HSE06 run on orthorhombic strontium yttrium oxide Sr9Y2O12 (Cmmm, orthorhombic) finished: theoretical least direct gap = 4.63 eV